{"compound": "Y3Pt2Ni", "space_group": "P21/m", "system": "(010) surface, 8.7 Å film", "method": "HISS", "work function [eV]": 3.52}
{"compound": "Ag6Al", "space_group": "R-3", "system": "(11-20) slab, 7.6 Å film", "method": "DFT (r2SCAN)", "work function [eV]": 4.10}
{"compound": "VAgAl2", "space_group": "P4/mmm", "system": "(110) slab, 7.8 Å film", "method": "vdW-DF-C09", "work function [eV]": 4.22}
{"compound": "AgCuHgSiS4", "space_group": "I-4", "system": "(100) slab, 13.8 Å film", "method": "DFT (PBEsol)", "work function [eV]": 5.46}
{"compound": "CrPd4", "space_group": "I4/m", "system": "(110) slab, 8.6 Å film", "method": "MVS", "remark": "not the ground state", "work function [eV]": 4.66}
{"compound": "TaIrCo", "space_group": "P63/mmc", "system": "(10-10) surface, 3.7 Å film", "method": "N12", "work function [eV]": 3.75}
{"compound": "Ca6Pt5Ag", "system": "thin film exposing the (010) face, about 7 Å thick ({110} on the underlying cubic axes)", "method": "DFT (r2SCAN)", "remark": "doubtful", "work function [eV]": 2.99}
{"compound": "CeScSb", "space_group": "I4/mmm", "system": "(001) slab, 8.1 Å film", "method": "DFT (PBEsol)", "work function [eV]": 2.36}
{"compound": "Ti2BN", "space_group": "Cmcm", "system": "(001) slab, 6.0 Å film", "method": "hybrid DFT (HSE06)", "work function [eV]": 3.42}
{"compound": "Nb4O5", "space_group": "P4_2/nmc", "system": "(001) slab, 9.6 Å film", "method": "BLYP", "remark": "doubtful", "work function [eV]": 3.53}
{"compound": "Fe2Pt3", "space_group": "Fdd2", "system": "(010) surface, 9.7 Å film", "method": "DFT (r2SCAN)", "remark": "doubtful: the cells may differ in a second way, such as a distortion that only some of them made, so their differences needn't come from the stated change", "work function [eV]": 4.56}
{"compound": "Ta3W2Mo", "space_group": "P3m1", "system": "(11-20) surface, 9.1 Å film", "method": "optPBE-vdW", "work function [eV]": 4.85}